Relaxed structures from a DFT study of Te on Si's site at the triple Shockley stacking fault (5,3) on (0001) in SiC (P63mc); 4H polytype

They can include metastable forms, forms that only their symmetry keeps from distorting, and reference structures, such as a clean host or a free molecule. Many lattices were held, and may come from another functional. Learned potentials proposed many of the starting structures, and made any amorphous part.

A periodic cell with the fault and a point defect at one site (144 C, 143 Si and 1 Te atoms), relaxed in r2SCAN:
288
Lattice="9.2277 -5.3276 0 0 10.6552 0 -1.538 -0.8879 30.1988" pbc="T T T"
Si 4.629 -2.673 -0.001
Si 7.705 -2.665 0
Si 7.706 2.656 0
Si 0.009 5.317 0.001
C 3.018 -0.272 1.754
C 4.821 2.85 1.754
C 4.641 -2.691 1.895
C 7.715 -2.659 1.898
C 0.005 -0.01 1.891
C 6.154 0 1.876
C 1.552 2.656 1.903
C 7.727 2.655 1.895
C 0.009 5.304 1.898
C 3.088 5.329 1.891
C 6.191 5.361 1.895
C 1.529 7.942 1.895
Si 6.18 -3.543 2.527
Si 1.492 -0.958 2.514
Si 4.63 -0.916 2.522
Si 7.693 -0.889 2.522
Si 0.008 1.758 2.539
Si 6.185 1.777 2.523
Si 1.558 4.442 2.539
Si 7.697 4.434 2.524
Si 4.652 4.515 2.514
Si 0.007 7.075 2.528
Si 3.085 7.101 2.523
Te 3.357 1.614 2.651
C 6.143 -3.544 4.415
C 1.526 -0.878 4.413
C 4.591 -0.888 4.418
C 7.675 -0.879 4.414
C -0.021 1.78 4.425
C 6.14 1.796 4.418
C 4.599 4.445 4.413
C 7.68 4.446 4.415
C 1.524 4.455 4.425
C -0.011 7.107 4.416
C 3.065 7.109 4.414
C 2.982 1.83 4.716
Si 7.67 -4.435 5.052
Si 3.062 -1.773 5.056
Si 6.136 -1.77 5.052
Si 1.468 0.883 5.126
Si 4.61 0.89 5.071
Si 7.676 0.898 5.052
Si -0.014 3.559 5.057
Si 3.045 3.614 5.126
Si 6.142 3.562 5.056
Si 1.523 6.23 5.052
Si 4.605 6.228 5.051
Si -0.015 8.881 5.051
C 7.673 -4.434 6.947
C 6.139 -1.768 6.946
C 7.676 0.893 6.946
C 1.523 6.226 6.947
C 4.603 6.227 6.945
C -0.017 8.882 6.945
C 3.059 -1.768 6.95
C 1.5 0.875 6.997
C 4.608 0.89 6.968
C -0.01 3.556 6.951
C 3.067 3.589 6.997
C 6.135 3.56 6.95
Si 6.138 -3.543 7.572
Si 1.518 -0.895 7.593
Si 4.602 -0.882 7.58
Si 7.677 -0.882 7.573
Si -0.024 1.78 7.591
Si 3.06 1.784 7.576
Si 6.14 1.781 7.58
Si 7.675 4.445 7.573
Si 1.521 4.456 7.592
Si 4.608 4.458 7.593
Si -0.016 7.109 7.572
Si 3.063 7.111 7.573
C 6.141 -3.546 9.46
C 1.527 -0.892 9.473
C 4.602 -0.886 9.464
C 7.678 -0.883 9.46
C -0.016 1.782 9.471
C 3.064 1.781 9.465
C 6.143 1.782 9.464
C 1.522 4.447 9.471
C 4.61 4.448 9.473
C 7.68 4.445 9.46
C -0.012 7.107 9.46
C 3.065 7.106 9.46
Si 4.603 -2.661 10.088
Si 7.677 -2.657 10.091
Si -0.011 0.003 10.091
Si 3.065 0.003 10.09
Si 6.14 0.005 10.087
Si 1.526 2.669 10.091
Si 4.604 2.669 10.09
Si 7.68 2.669 10.088
Si -0.014 5.333 10.091
Si 3.066 5.332 10.091
Si 6.146 5.335 10.092
Si 1.527 7.991 10.092
C 4.606 -2.662 11.973
C 7.68 -2.66 11.976
C -0.008 0.003 11.975
C 3.068 0.003 11.975
C 6.144 0.003 11.973
C 1.529 2.667 11.976
C 4.607 2.667 11.975
C 7.683 2.668 11.973
C -0.01 5.332 11.976
C 3.068 5.331 11.975
C 6.147 5.333 11.976
C 1.53 7.991 11.976
Si 7.683 -4.436 12.601
Si 3.068 -1.774 12.599
Si 6.143 -1.772 12.599
Si 1.531 0.891 12.599
Si 4.606 0.891 12.599
Si 7.681 0.892 12.599
Si -0.008 3.555 12.599
Si 3.069 3.555 12.599
Si 6.145 3.555 12.598
Si 1.53 6.217 12.6
Si 4.607 6.218 12.599
Si -0.007 8.882 12.599
C 7.687 -4.437 14.485
C 3.072 -1.775 14.484
C 6.147 -1.774 14.484
C 1.534 0.89 14.485
C 4.61 0.89 14.484
C 7.685 0.89 14.484
C -0.004 3.554 14.485
C 3.072 3.553 14.484
C 6.148 3.554 14.484
C 1.534 6.217 14.485
C 4.61 6.217 14.484
C -0.004 8.881 14.484
Si 6.149 -3.55 15.108
Si 1.535 -0.887 15.108
Si 4.61 -0.887 15.108
Si 7.686 -0.886 15.108
Si -0.003 1.778 15.109
Si 3.073 1.777 15.108
Si 6.148 1.778 15.108
Si 1.535 4.441 15.109
Si 4.611 4.441 15.108
Si 7.687 4.441 15.108
Si -0.004 7.105 15.108
Si 3.073 7.105 15.108
C 6.151 -3.551 16.993
C 1.537 -0.888 16.993
C 4.613 -0.887 16.993
C 7.689 -0.888 16.992
C 0 1.776 16.993
C 3.075 1.776 16.993
C 6.151 1.776 16.993
C 1.537 4.44 16.993
C 4.613 4.44 16.992
C 7.689 4.44 16.993
C -0.001 7.104 16.993
C 3.075 7.104 16.993
Si 4.614 -2.664 17.621
Si 7.69 -2.664 17.622
Si 0 0 17.622
Si 3.076 0 17.622
Si 6.151 0 17.622
Si 1.538 2.664 17.622
Si 4.613 2.664 17.622
Si 7.689 2.664 17.621
Si 0 5.328 17.622
Si 3.076 5.328 17.622
Si 6.151 5.328 17.621
Si 1.538 7.992 17.621
C 4.616 -2.665 19.511
C 7.692 -2.665 19.511
C 0.002 -0.001 19.512
C 3.078 -0.001 19.512
C 6.154 -0.001 19.512
C 1.54 2.663 19.512
C 4.615 2.663 19.511
C 7.691 2.663 19.511
C 0.002 5.327 19.511
C 3.077 5.326 19.511
C 6.153 5.327 19.511
C 1.54 7.99 19.511
Si 6.154 -3.553 20.134
Si 1.54 -0.889 20.134
Si 4.616 -0.889 20.134
Si 7.692 -0.89 20.134
Si 0.002 1.775 20.134
Si 3.078 1.775 20.134
Si 6.154 1.775 20.134
Si 1.54 4.438 20.134
Si 4.616 4.438 20.134
Si 7.691 4.439 20.134
Si 0.002 7.102 20.134
Si 3.078 7.102 20.134
C 6.156 -3.554 22.018
C 1.541 -0.89 22.019
C 4.618 -0.891 22.018
C 7.694 -0.891 22.018
C 0.004 1.773 22.019
C 3.079 1.774 22.019
C 6.156 1.773 22.018
C 1.541 4.437 22.018
C 4.617 4.437 22.017
C 7.693 4.438 22.018
C 0.003 7.101 22.017
C 3.079 7.101 22.018
Si 7.694 -4.442 22.644
Si 3.08 -1.779 22.642
Si 6.157 -1.779 22.642
Si 1.542 0.885 22.643
Si 4.618 0.885 22.642
Si 7.694 0.884 22.641
Si 0.004 3.549 22.644
Si 3.079 3.55 22.643
Si 6.155 3.55 22.642
Si 1.541 6.213 22.642
Si 4.619 6.213 22.641
Si 0.003 8.877 22.643
C 7.696 -4.443 24.529
C 3.083 -1.78 24.527
C 6.16 -1.78 24.526
C 1.544 0.885 24.528
C 4.621 0.884 24.527
C 7.697 0.882 24.525
C 0.006 3.548 24.529
C 6.157 3.549 24.525
C 3.081 3.55 24.528
C 1.543 6.213 24.525
C 4.623 6.212 24.525
C 0.004 8.876 24.528
Si 4.623 -2.668 25.154
Si 7.697 -2.668 25.16
Si 0.006 -0.003 25.158
Si 3.083 -0.003 25.155
Si 6.161 -0.005 25.154
Si 1.544 2.66 25.158
Si 4.621 2.662 25.155
Si 7.692 2.657 25.152
Si 0.008 5.324 25.159
Si 3.083 5.33 25.152
Si 6.159 5.324 25.159
Si 1.544 7.987 25.155
C 4.628 -2.669 27.043
C 0.009 -0.004 27.05
C 3.087 -0.005 27.046
C 6.165 -0.008 27.043
C 1.547 2.66 27.05
C 4.62 2.662 27.044
C 7.688 2.653 27.039
C 3.086 5.336 27.039
C 1.544 7.988 27.044
C 7.7 -2.669 27.053
C 0.011 5.322 27.053
C 6.163 5.323 27.053
Si 7.7 -4.444 27.678
Si 3.091 -1.785 27.66
Si 6.163 -1.781 27.673
Si 1.55 0.882 27.672
Si 4.63 0.881 27.66
Si 7.698 0.88 27.673
Si 0.01 3.546 27.678
Si 6.158 3.545 27.674
Si 3.084 3.565 27.653
Si 1.548 6.215 27.674
Si 4.626 6.214 27.673
Si -0.006 8.867 27.653
C 3.097 -1.792 29.538
C 4.639 0.88 29.538
C 3.085 3.578 29.523
C -0.017 8.86 29.523
C 7.706 -4.444 29.57
C 6.164 -1.782 29.561
C 1.565 0.873 29.572
C 7.7 0.875 29.561
C 0.013 3.542 29.57
C 6.158 3.544 29.564
C 1.548 6.215 29.564
C 4.631 6.215 29.561
Si 1.534 -0.947 30.123
Si 3.126 1.811 30.123
Si 4.623 -0.892 30.182
Si 0.024 1.763 30.193
Si 1.549 4.44 30.19
Si 4.626 4.443 30.194
Si 0.004 7.092 30.194
Si -1.532 9.759 30.19

A periodic cell with the fault and a point defect at one site (144 C, 143 Si and 1 Te atoms), relaxed in r2SCAN:
288
Lattice="9.2277 -5.3276 0 0 10.6552 0 -1.538 -0.8879 30.1988" pbc="T T T"
Si 7.675 -2.672 -0.001
Si 7.677 2.662 -0.001
Si 6.144 5.317 -0.001
Si 1.523 7.982 -0.001
C 3.133 -0.273 1.753
C 1.33 2.85 1.753
C 4.623 -2.714 1.894
C 7.653 -2.673 1.894
C -0.001 -0.001 1.876
C 6.147 -0.011 1.89
C 4.6 2.656 1.902
C 7.665 2.668 1.897
C 3.064 5.328 1.89
C 6.143 5.304 1.897
C -0.039 5.36 1.894
C 1.511 7.964 1.894
Si 6.145 -3.58 2.526
Si 4.66 -0.959 2.513
Si 1.522 -0.917 2.521
Si 7.683 -0.894 2.523
Si -0.033 1.776 2.521
Si 6.145 1.757 2.538
Si 4.594 4.443 2.538
Si 7.687 4.438 2.521
Si 1.5 4.515 2.513
Si -0.028 7.112 2.526
Si 3.067 7.101 2.522
Te 2.799 1.616 2.648
C 6.163 -3.548 4.414
C 1.561 -0.888 4.417
C 4.625 -0.879 4.412
C 7.699 -0.882 4.413
C 0.012 1.795 4.417
C 6.172 1.78 4.424
C 1.552 4.444 4.412
C 7.704 4.448 4.413
C 4.628 4.455 4.424
C 0.009 7.111 4.414
C 3.086 7.108 4.413
C 3.169 1.829 4.714
Si 6.167 -1.775 5.05
Si 7.703 -4.43 5.051
Si 3.09 -1.774 5.055
Si 1.541 0.889 5.071
Si 4.683 0.882 5.124
Si 7.709 0.893 5.051
Si 0.009 3.562 5.055
Si 3.106 3.614 5.124
Si 6.165 3.559 5.055
Si 1.547 6.228 5.05
Si 4.628 6.229 5.051
Si 0.016 8.885 5.051
C 7.702 -4.435 6.944
C 3.091 -1.768 6.949
C 6.167 -1.773 6.944
C 7.706 0.894 6.945
C 0.015 3.56 6.949
C 6.16 3.556 6.95
C 1.548 6.227 6.944
C 4.627 6.226 6.945
C 0.011 8.887 6.944
C 1.542 0.89 6.967
C 4.65 0.875 6.996
C 3.083 3.589 6.996
Si 6.166 -3.546 7.571
Si 1.548 -0.883 7.578
Si 4.632 -0.895 7.592
Si 7.702 -0.882 7.572
Si 0.01 1.781 7.578
Si 3.09 1.783 7.575
Si 6.174 1.78 7.59
Si 7.701 4.446 7.571
Si 1.541 4.458 7.592
Si 4.629 4.456 7.59
Si 0.012 7.112 7.571
Si 3.087 7.111 7.572
C 6.161 -3.548 9.458
C 1.547 -0.886 9.463
C 4.623 -0.891 9.472
C 7.697 -0.883 9.458
C 0.007 1.782 9.463
C 3.086 1.781 9.464
C 6.166 1.783 9.47
C 1.54 4.449 9.472
C 4.627 4.448 9.47
C 7.699 4.445 9.458
C 0.008 7.109 9.458
C 3.084 7.106 9.458
Si 4.622 -2.664 10.091
Si 7.697 -2.658 10.086
Si 0.009 0.005 10.085
Si 3.084 0.003 10.088
Si 6.16 0.004 10.089
Si 1.546 2.669 10.088
Si 4.624 2.669 10.09
Si 7.701 2.671 10.09
Si 0.004 5.334 10.09
Si 3.084 5.333 10.089
Si 6.164 5.333 10.09
Si 1.547 7.994 10.086
C 4.62 -2.663 11.975
C 7.696 -2.66 11.972
C 0.007 0.004 11.972
C 3.082 0.003 11.973
C 6.158 0.003 11.974
C 1.544 2.667 11.973
C 4.621 2.667 11.974
C 7.698 2.668 11.974
C 0.004 5.333 11.975
C 3.082 5.331 11.974
C 6.16 5.332 11.974
C 1.544 7.994 11.972
Si 7.697 -4.436 12.598
Si 3.082 -1.774 12.597
Si 6.157 -1.774 12.598
Si 1.544 0.891 12.597
Si 4.62 0.891 12.598
Si 7.695 0.892 12.599
Si 0.005 3.555 12.597
Si 3.082 3.555 12.598
Si 6.158 3.555 12.598
Si 1.543 6.219 12.598
Si 4.62 6.217 12.599
Si 0.007 8.883 12.598
C 7.694 -4.438 14.483
C 3.08 -1.774 14.483
C 6.156 -1.774 14.483
C 1.542 0.89 14.483
C 4.617 0.889 14.483
C 7.693 0.89 14.484
C 0.004 3.554 14.483
C 3.079 3.554 14.483
C 6.156 3.554 14.483
C 1.541 6.218 14.483
C 4.618 6.217 14.484
C 0.004 8.882 14.483
Si 6.155 -3.55 15.107
Si 1.541 -0.886 15.107
Si 4.617 -0.887 15.107
Si 7.693 -0.886 15.107
Si 0.003 1.778 15.107
Si 3.079 1.778 15.107
Si 6.155 1.778 15.107
Si 1.541 4.442 15.107
Si 4.617 4.441 15.107
Si 7.693 4.441 15.107
Si 0.003 7.106 15.107
Si 3.079 7.105 15.107
C 6.153 -3.551 16.991
C 1.539 -0.887 16.992
C 4.615 -0.887 16.991
C 7.691 -0.887 16.991
C 0.002 1.777 16.992
C 3.077 1.776 16.991
C 6.153 1.776 16.992
C 1.539 4.441 16.991
C 4.615 4.44 16.991
C 7.691 4.44 16.991
C 0.001 7.104 16.991
C 3.077 7.104 16.991
Si 4.615 -2.663 17.62
Si 7.691 -2.664 17.62
Si 0.001 0 17.621
Si 3.077 0 17.621
Si 6.153 0 17.62
Si 1.539 2.664 17.62
Si 4.614 2.664 17.62
Si 7.69 2.664 17.62
Si 0.001 5.328 17.62
Si 3.077 5.328 17.62
Si 6.152 5.328 17.62
Si 1.539 7.992 17.62
C 4.612 -2.665 19.51
C 7.688 -2.665 19.51
C -0.002 -0.001 19.511
C 3.074 -0.001 19.511
C 6.15 -0.001 19.51
C 1.536 2.663 19.511
C 4.611 2.662 19.51
C 7.687 2.663 19.51
C -0.002 5.327 19.51
C 3.074 5.327 19.51
C 6.149 5.326 19.51
C 1.536 7.991 19.51
Si 6.149 -3.553 20.133
Si 1.535 -0.889 20.133
Si 4.611 -0.889 20.133
Si 7.688 -0.889 20.132
Si -0.002 1.775 20.133
Si 3.073 1.774 20.133
Si 6.149 1.774 20.132
Si 1.536 4.438 20.133
Si 4.611 4.438 20.132
Si 7.687 4.438 20.133
Si -0.003 7.102 20.133
Si 3.073 7.103 20.132
C 6.146 -3.555 22.017
C 1.533 -0.891 22.018
C 4.609 -0.891 22.017
C 7.685 -0.891 22.016
C -0.005 1.773 22.018
C 3.07 1.773 22.018
C 6.145 1.773 22.016
C 1.533 4.437 22.017
C 4.608 4.436 22.016
C 7.684 4.437 22.017
C -0.006 7.1 22.017
C 3.071 7.101 22.016
Si 7.684 -4.443 22.642
Si 3.071 -1.779 22.642
Si 6.147 -1.778 22.641
Si 1.532 0.885 22.642
Si 4.608 0.885 22.643
Si 7.683 0.885 22.64
Si -0.005 3.549 22.642
Si 3.07 3.549 22.643
Si 6.145 3.548 22.641
Si 1.533 6.213 22.641
Si 4.607 6.212 22.64
Si -0.006 8.876 22.642
C 7.682 -4.444 24.526
C 3.071 -1.78 24.527
C 6.146 -1.779 24.524
C 1.531 0.884 24.527
C 4.606 0.884 24.529
C 7.68 0.884 24.524
C -0.006 3.549 24.527
C 3.069 3.547 24.529
C 6.143 3.547 24.525
C 1.532 6.212 24.524
C 4.605 6.209 24.524
C -0.008 8.875 24.526
Si 4.611 -2.671 25.152
Si 7.682 -2.667 25.154
Si -0.007 -0.004 25.155
Si 3.069 -0.003 25.157
Si 6.143 -0.004 25.158
Si 1.532 2.659 25.157
Si 4.606 2.659 25.159
Si 7.68 2.659 25.153
Si -0.008 5.329 25.152
Si 3.068 5.323 25.158
Si 6.142 5.322 25.153
Si 1.531 7.986 25.154
C 4.616 -2.676 27.038
C 7.683 -2.667 27.043
C -0.01 -0.006 27.045
C 3.067 -0.005 27.049
C 1.53 2.659 27.05
C 7.676 2.657 27.042
C -0.009 5.335 27.038
C 6.139 5.319 27.042
C 1.533 7.987 27.043
C 6.141 -0.006 27.053
C 4.604 2.658 27.053
C 3.066 5.321 27.053
Si 7.674 -4.447 27.659
Si 3.083 -1.788 27.652
Si 6.146 -1.783 27.673
Si 1.526 0.881 27.671
Si 4.603 0.883 27.677
Si 7.678 0.886 27.673
Si 3.066 3.545 27.678
Si 6.142 3.546 27.672
Si -0.007 3.563 27.652
Si 1.529 6.214 27.673
Si 4.606 6.207 27.673
Si -0.015 8.869 27.659
C 7.665 -4.449 29.537
C 3.095 -1.795 29.522
C -0.007 3.577 29.522
C -0.02 8.862 29.537
C 6.147 -1.784 29.563
C 1.512 0.872 29.572
C 4.599 0.883 29.569
C 7.674 0.886 29.56
C 3.064 3.541 29.569
C 6.141 3.546 29.56
C 1.529 6.215 29.563
C 4.605 6.202 29.56
Si 1.543 -0.948 30.122
Si -0.049 1.81 30.122
Si 4.609 -0.897 30.189
Si 7.679 -0.886 30.193
Si 3.053 1.762 30.192
Si 1.528 4.439 30.189
Si 7.683 4.435 30.181
Si 3.072 7.093 30.193

A periodic cell with the fault and a point defect at one site (144 C, 143 Si and 1 Te atoms), relaxed in r2SCAN:
288
Lattice="9.2277 -5.3276 0 0 10.6552 0 -1.538 -0.8879 30.1988" pbc="T T T"
Si 4.617 -2.663 0.005
Si 3.084 -0.001 -0.001
Si 6.15 0.026 0.004
Si 1.541 2.671 -0.001
Si 7.701 2.668 0.015
Si 0.003 5.33 0.005
Si 3.097 5.313 0.004
Si 6.161 5.335 0.015
Te 0.315 0.181 0.108
C 4.607 -2.671 1.903
C 7.68 -2.665 1.896
C 3.059 -0.02 1.904
C 6.14 -0.002 1.904
C 1.512 2.659 1.904
C 4.6 2.656 1.898
C 7.678 2.658 1.914
C -0.009 5.326 1.904
C 3.068 5.319 1.904
C 6.141 5.321 1.914
C 1.532 7.984 1.896
C -0.059 -0.034 2.165
Si 6.142 -3.557 2.533
Si 4.606 -0.898 2.532
Si 7.679 -0.886 2.53
Si 3.057 1.765 2.521
Si 6.135 1.768 2.532
Si 1.525 4.438 2.532
Si 4.598 4.429 2.532
Si -0.009 7.098 2.533
Si 3.072 7.094 2.53
Si 1.55 -0.921 2.601
Si -0.023 1.804 2.601
Si 7.625 4.402 2.603
C 6.141 -3.559 4.422
C 4.603 -0.898 4.423
C 7.678 -0.892 4.421
C 3.059 1.767 4.415
C 6.134 1.768 4.423
C 1.523 4.436 4.423
C 4.598 4.429 4.423
C -0.012 7.099 4.422
C 3.066 7.096 4.421
C 1.535 -0.906 4.464
C -0.018 1.783 4.464
C 7.652 4.418 4.474
Si 7.668 -4.449 5.074
Si 3.075 -1.79 5.072
Si 6.141 -1.782 5.055
Si 1.528 0.883 5.068
Si 4.599 0.878 5.052
Si 7.675 0.883 5.053
Si 3.059 3.545 5.052
Si 6.122 3.535 5.08
Si -0.014 3.559 5.072
Si 1.527 6.211 5.055
Si 4.602 6.206 5.054
Si -0.019 8.866 5.074
C 6.142 -1.782 6.948
C 4.6 0.88 6.946
C 7.677 0.884 6.947
C 3.062 3.545 6.946
C 1.527 6.212 6.948
C 4.603 6.208 6.947
C 7.676 -4.446 6.959
C 3.069 -1.785 6.957
C 1.527 0.882 6.955
C 6.13 3.54 6.964
C -0.012 3.552 6.957
C -0.013 8.872 6.959
Si 6.139 -3.557 7.576
Si 1.528 -0.895 7.577
Si 4.605 -0.894 7.575
Si 7.677 -0.891 7.576
Si -0.012 1.773 7.577
Si 3.065 1.771 7.574
Si 6.137 1.767 7.578
Si 1.528 4.437 7.575
Si 4.598 4.433 7.578
Si 7.674 4.432 7.579
Si -0.012 7.096 7.576
Si 3.066 7.096 7.576
C 6.141 -3.555 9.46
C 1.529 -0.892 9.461
C 4.606 -0.892 9.459
C 7.68 -0.891 9.46
C -0.009 1.772 9.461
C 3.068 1.772 9.459
C 6.142 1.769 9.461
C 1.53 4.436 9.46
C 4.602 4.436 9.461
C 7.679 4.435 9.462
C -0.009 7.098 9.46
C 3.067 7.098 9.46
Si 4.605 -2.667 10.086
Si 7.681 -2.667 10.085
Si -0.009 -0.004 10.086
Si 3.068 -0.003 10.085
Si 6.143 -0.004 10.088
Si 1.53 2.661 10.085
Si 4.605 2.66 10.086
Si 7.681 2.659 10.086
Si -0.009 5.323 10.086
Si 3.067 5.324 10.088
Si 6.142 5.324 10.086
Si 1.529 7.987 10.085
C 4.608 -2.666 11.97
C 7.684 -2.666 11.97
C -0.005 -0.002 11.97
C 3.071 -0.002 11.97
C 6.147 -0.003 11.972
C 1.533 2.662 11.97
C 4.609 2.662 11.97
C 7.685 2.661 11.97
C -0.005 5.325 11.97
C 3.07 5.326 11.972
C 6.146 5.326 11.97
C 1.533 7.989 11.97
Si 7.685 -4.441 12.595
Si 3.071 -1.777 12.595
Si 6.147 -1.778 12.596
Si 1.533 0.886 12.595
Si 4.609 0.886 12.596
Si 7.685 0.886 12.596
Si -0.004 3.55 12.595
Si 3.071 3.55 12.596
Si 6.147 3.55 12.595
Si 1.533 6.214 12.596
Si 4.609 6.214 12.596
Si -0.005 8.878 12.595
C 7.689 -4.44 14.48
C 3.075 -1.776 14.48
C 6.151 -1.776 14.48
C 1.537 0.888 14.48
C 4.613 0.888 14.48
C 7.689 0.888 14.48
C -0.001 3.551 14.48
C 3.075 3.551 14.48
C 6.151 3.552 14.48
C 1.537 6.215 14.48
C 4.613 6.215 14.48
C -0.001 8.879 14.48
Si 6.151 -3.552 15.105
Si 1.537 -0.888 15.104
Si 4.613 -0.888 15.105
Si 7.69 -0.888 15.105
Si 0 1.776 15.104
Si 3.076 1.776 15.105
Si 6.151 1.776 15.105
Si 1.537 4.44 15.105
Si 4.614 4.44 15.105
Si 7.689 4.44 15.105
Si -0.001 7.104 15.105
Si 3.075 7.104 15.105
C 6.155 -3.55 16.989
C 1.541 -0.886 16.988
C 4.617 -0.886 16.988
C 7.693 -0.886 16.988
C 0.003 1.777 16.988
C 3.079 1.778 16.988
C 6.155 1.778 16.988
C 1.541 4.441 16.988
C 4.617 4.441 16.988
C 7.693 4.441 16.989
C 0.003 7.105 16.989
C 3.079 7.105 16.988
Si 4.618 -2.662 17.618
Si 7.694 -2.662 17.618
Si 0.004 0.002 17.618
Si 3.079 0.002 17.618
Si 6.156 0.002 17.617
Si 1.542 2.665 17.618
Si 4.618 2.666 17.619
Si 7.693 2.666 17.619
Si 0.004 5.33 17.618
Si 3.08 5.33 17.617
Si 6.156 5.329 17.619
Si 1.542 7.994 17.618
C 4.621 -2.66 19.507
C 7.696 -2.661 19.508
C 0.006 0.003 19.508
C 3.082 0.004 19.507
C 6.159 0.004 19.506
C 1.545 2.667 19.507
C 4.62 2.667 19.508
C 7.696 2.667 19.508
C 0.007 5.331 19.507
C 3.083 5.331 19.506
C 6.158 5.331 19.508
C 1.544 7.995 19.508
Si 6.159 -3.548 20.131
Si 1.545 -0.884 20.131
Si 4.621 -0.883 20.128
Si 7.697 -0.884 20.13
Si 0.007 1.779 20.131
Si 3.083 1.779 20.132
Si 6.159 1.779 20.131
Si 1.546 4.443 20.128
Si 4.62 4.443 20.131
Si 7.697 4.443 20.132
Si 0.007 7.107 20.131
Si 3.083 7.107 20.13
C 6.16 -3.546 22.015
C 1.547 -0.883 22.015
C 4.624 -0.88 22.01
C 7.699 -0.883 22.013
C 0.01 1.781 22.015
C 3.085 1.781 22.017
C 6.161 1.78 22.015
C 1.55 4.444 22.01
C 4.622 4.445 22.015
C 7.699 4.444 22.016
C 0.009 7.107 22.015
C 3.085 7.109 22.013
Si 7.699 -4.434 22.64
Si 3.089 -1.769 22.635
Si 6.159 -1.768 22.636
Si 1.547 0.893 22.643
Si 4.623 0.893 22.642
Si 7.699 0.891 22.64
Si 0.013 3.559 22.635
Si 3.086 3.556 22.642
Si 6.16 3.556 22.638
Si 1.549 6.218 22.637
Si 4.622 6.221 22.64
Si 0.01 8.884 22.64
C 7.7 -4.429 24.526
C 3.096 -1.766 24.516
C 6.16 -1.764 24.518
C 1.549 0.894 24.529
C 4.624 0.896 24.528
C 7.701 0.892 24.524
C 0.018 3.564 24.516
C 3.088 3.557 24.528
C 6.162 3.557 24.521
C 1.553 6.216 24.518
C 4.623 6.223 24.524
C 0.015 8.882 24.526
Si 7.704 -2.638 25.136
Si 7.697 2.666 25.148
Si 6.158 5.332 25.148
Si 1.568 7.991 25.136
Si 4.629 -2.657 25.157
Si 0.012 0.006 25.154
Si 3.089 0.005 25.16
Si 6.161 0.009 25.159
Si 1.549 2.672 25.16
Si 4.626 2.67 25.161
Si 0.014 5.337 25.157
Si 3.089 5.331 25.159
C 7.707 -2.617 27.01
C 7.697 2.663 27.036
C 6.155 5.334 27.036
C 1.587 7.983 27.01
C 4.633 -2.657 27.052
C 0.003 0.002 27.054
C 3.089 0.005 27.053
C 6.16 0.013 27.052
C 1.549 2.672 27.053
C 4.63 2.673 27.056
C 0.015 5.341 27.052
C 3.092 5.328 27.052
Si 7.674 -4.386 27.595
Si 0.039 8.839 27.595
Si 3.097 -1.771 27.678
Si 6.164 -1.759 27.676
Si 1.549 0.894 27.674
Si 4.624 0.899 27.683
Si 7.702 0.894 27.68
Si 0.015 3.567 27.678
Si 3.09 3.555 27.683
Si 6.173 3.564 27.672
Si 1.559 6.217 27.676
Si 4.625 6.223 27.68
C 7.601 -4.179 29.417
C 0.182 8.672 29.418
C 3.1 -1.772 29.57
C 6.138 -1.723 29.569
C 1.546 0.893 29.553
C 4.62 0.906 29.574
C 7.691 0.882 29.572
C 3.095 3.548 29.574
C 0.015 3.571 29.57
C 6.154 3.553 29.566
C 1.577 6.178 29.57
C 4.61 6.22 29.572
Si 6.095 -3.48 30.186
Si 3.08 1.778 30.196
Si 0.034 7.018 30.186
